Calculated properties

When CoZrO4 (space group P2/c) is calculated with r²SCAN, the magnetization M is 0.00 μB per atom.